| formula | space group | system | method | result | measured |
|---|---|---|---|---|---|
| indium fluoride (InF<sub>3</sub>) | R-3c | - | DFT (PBE) | wavenumber of the lowest-lying optical phonon at the Brillouin zone centre (negative if imaginary) 87.85 cm⁻¹; one-third of the trace of the high-frequency dielectric tensor 2.289; direction-averaged n(0) 1.513; extraordinary minus ordinary refractive index 0.011 | refractive index = 1.453 (at 589 nm, only one index listed) |
| cadmoselite (CdSe) | - | -2.4% isotropic strain within the (0001) plane | bond-order (force field) | wavenumber of the lowest-lying optical phonon at the Brillouin zone centre (negative if imaginary) 54.49 cm⁻¹ | - |
| InGaPAs | Pmm2 | - | PET-OMat-S (machine-learned potential) | wavenumber of the lowest-lying optical phonon at the Brillouin zone centre (negative if imaginary) 68.35 cm⁻¹ | - |
| Ge<sub>3</sub>Si | C2/m | - | r2SCAN meta-GGA | wavenumber of the lowest-lying optical phonon at the Brillouin zone centre (negative if imaginary) 92.34 cm⁻¹ | - |